{"compound": "dissociation of adsorbed CHCHCHCHCHC into adsorbed CHCHCCHCHC and H on Co(0001)", "method": "harmonic transition-state theory on r2SCAN+rVV10//rev-vdW-DF2", "remark": "the same calculation in rev-vdW-DF2 missed its lab check on barriers; its magnetic state may differ from rev-vdW-DF2's", "log₁₀ of the forward rate constant k_f (s⁻¹) at 200 °C": 7.1, "log₁₀ of the forward rate constant k_f (s⁻¹) at 300 °C": 8.2, "log₁₀ of the forward rate constant k_f (s⁻¹) at 400 °C": 9.1, "log₁₀(k_−1/s⁻¹), reverse step, per site with θ = 1 for each reacting adsorbate, T = 300 °C": 7.2}
{"compound": "surface reaction SiFCH3_ads → CH3_ads + SiF_ads on TaSi2(10-12), Si termination", "method": "harmonic transition-state theory on optB88-vdW//rev-vdW-DF2", "remark": "the same calculation in rev-vdW-DF2 missed its lab check on barriers; the barrier may be too low, as DFT didn't follow the whole path", "log₁₀ of the forward rate constant k_f (s⁻¹) at 200 °C": 1.8, "log₁₀ of the forward rate constant k_f (s⁻¹) at 300 °C": 3.6, "log₁₀ of the forward rate constant k_f (s⁻¹) at 400 °C": 4.8, "log₁₀(k_−1/s⁻¹), reverse step, per site with θ = 1 for each reacting adsorbate, T = 300 °C": 2.8}
{"compound": "bond-breaking step that turns adsorbed CH2NH into adsorbed CHNH plus hydrogen adatom on Si/Ti-terminated Ti5Si3(0001)", "method": "harmonic transition-state theory on r2SCAN+rVV10//rev-vdW-DF2", "remark": "the same calculation in rev-vdW-DF2 missed its lab check on barriers; run without spin, with rev-vdW-DF2's change with spin added; the program warned about an electronic state", "log₁₀ of the forward rate constant k_f (s⁻¹) at 200 °C": 8.6, "log₁₀ of the forward rate constant k_f (s⁻¹) at 300 °C": 9.4, "log₁₀ of the forward rate constant k_f (s⁻¹) at 400 °C": 10.0, "log₁₀(k_−1/s⁻¹), reverse step, per site with θ = 1 for each reacting adsorbate, T = 300 °C": -5.3, "log10 of the reaction probability per incident gas molecule at 300 °C": 0.0}
{"compound": "dissociation of adsorbed CH3C(CH2)OH into adsorbed CH3C(CH)OH and H on Cu(111)", "method": "harmonic transition-state theory on optB88-vdW//rev-vdW-DF2", "remark": "the same calculation in rev-vdW-DF2 missed its lab check on barriers", "log₁₀ of the forward rate constant k_f (s⁻¹) at 200 °C": -0.6, "log₁₀ of the forward rate constant k_f (s⁻¹) at 300 °C": 1.7, "log₁₀ of the forward rate constant k_f (s⁻¹) at 400 °C": 3.4, "log₁₀(k_−1/s⁻¹), reverse step, per site with θ = 1 for each reacting adsorbate, T = 300 °C": 6.0, "log10 of the reaction probability per incident gas molecule at 300 °C": -9.0}
{"compound": "bond-breaking step that turns adsorbed CHNH2 into adsorbed CHNH plus hydrogen adatom on N/Ti-terminated TiN(100)", "method": "harmonic transition-state theory on r2SCAN+rVV10//rev-vdW-DF2", "remark": "the same calculation in rev-vdW-DF2 missed its lab check on barriers; the barrier may be too low, as DFT didn't follow the whole path", "log₁₀ of the forward rate constant k_f (s⁻¹) at 200 °C": 4.3, "log₁₀ of the forward rate constant k_f (s⁻¹) at 300 °C": 6.1, "log₁₀ of the forward rate constant k_f (s⁻¹) at 400 °C": 7.3, "log₁₀(k_−1/s⁻¹), reverse step, per site with θ = 1 for each reacting adsorbate, T = 300 °C": 4.5}
{"compound": "reaction Mo(Cp)* → Mo* + (Cp)* on Mo(110)", "method": "harmonic transition-state theory on rev-vdW-DF2", "remark": "this method missed its lab check on barriers", "log₁₀ of the forward rate constant k_f (s⁻¹) at 200 °C": 11.0, "log₁₀ of the forward rate constant k_f (s⁻¹) at 300 °C": 11.3, "log₁₀ of the forward rate constant k_f (s⁻¹) at 400 °C": 11.5, "log₁₀(k_−1/s⁻¹), reverse step, per site with θ = 1 for each reacting adsorbate, T = 300 °C": 11.1}
{"compound": "the reaction C2H5* → CH3* + CH2* on Si-terminated ZrSi2(021) (axes c < a < b)", "method": "harmonic transition-state theory on optB88-vdW//rev-vdW-DF2", "remark": "the same calculation in rev-vdW-DF2 missed its lab check on barriers", "log₁₀ of the forward rate constant k_f (s⁻¹) at 200 °C": -9.9, "log₁₀ of the forward rate constant k_f (s⁻¹) at 300 °C": -5.8, "log₁₀ of the forward rate constant k_f (s⁻¹) at 400 °C": -2.9, "log₁₀(k_−1/s⁻¹), reverse step, per site with θ = 1 for each reacting adsorbate, T = 300 °C": -7.9}
{"compound": "bond-breaking step that turns adsorbed CH2N into adsorbed CH2 plus nitrogen adatom on Al/Ir-terminated IrAl(110)", "method": "harmonic transition-state theory on r2SCAN+rVV10//rev-vdW-DF2", "remark": "the same calculation in rev-vdW-DF2 missed its lab check on barriers", "log₁₀ of the forward rate constant k_f (s⁻¹) at 200 °C": -9.5, "log₁₀ of the forward rate constant k_f (s⁻¹) at 300 °C": -5.5, "log₁₀ of the forward rate constant k_f (s⁻¹) at 400 °C": -2.7, "log₁₀(k_−1/s⁻¹), reverse step, per site with θ = 1 for each reacting adsorbate, T = 300 °C": 0.4}
{"compound": "the reaction SiH* → H* + Si* on Si-terminated IrSi(011) (axes b < a < c)", "method": "harmonic transition-state theory on RPBE//rev-vdW-DF2", "remark": "no saddle, as the path falls straight to the products", "log₁₀ of the forward rate constant k_f (s⁻¹) at 200 °C": 8.9, "log₁₀ of the forward rate constant k_f (s⁻¹) at 300 °C": 9.6, "log₁₀ of the forward rate constant k_f (s⁻¹) at 400 °C": 10.1, "log₁₀(k_−1/s⁻¹), reverse step, per site with θ = 1 for each reacting adsorbate, T = 300 °C": 9.0}
{"compound": "reaction NH3* + F* → NH2* + HF* on Rh(111) precovered with 6.0 N per nm²", "system": "surface cell area 1.01 nm²", "method": "harmonic transition-state theory on RPBE//rev-vdW-DF2", "remark": "the layer has a lower arrangement that the search missed; a lower minimum lies just before the saddle", "log10(k_f/s⁻¹) at 200 °C, per site at unit coverages": 3.8, "log10(k_f/s⁻¹) at 300 °C, per site at unit coverages": 5.4, "log10(k_f/s⁻¹) at 400 °C, per site at unit coverages": 6.4}
{"compound": "the reaction SiHN(CH3)2* → SiN(CH3)2* + H* on Si-terminated C49-TiSi2(021) (axes a < c < b)", "method": "harmonic transition-state theory on RPBE//rev-vdW-DF2", "log₁₀ of the forward rate constant k_f (s⁻¹) at 200 °C": 12.8, "log₁₀ of the forward rate constant k_f (s⁻¹) at 300 °C": 13.1, "log₁₀ of the forward rate constant k_f (s⁻¹) at 400 °C": 13.1, "log₁₀(k_−1/s⁻¹), reverse step, per site with θ = 1 for each reacting adsorbate, T = 300 °C": 6.7}
{"compound": "reaction AlH2(Cp)* → AlH(Cp)* + H* on Al-terminated θ-CuAl2(001)", "method": "harmonic transition-state theory on RPBE//rev-vdW-DF2", "remark": "the saddle is mainly another motion than the bond's breaking", "log₁₀ of the forward rate constant k_f (s⁻¹) at 200 °C": 6.3, "log₁₀ of the forward rate constant k_f (s⁻¹) at 300 °C": 7.6, "log₁₀ of the forward rate constant k_f (s⁻¹) at 400 °C": 8.4, "log₁₀(k_−1/s⁻¹), reverse step, per site with θ = 1 for each reacting adsorbate, T = 300 °C": 7.6, "log10 of the reaction probability per incident gas molecule at 300 °C": -0.8}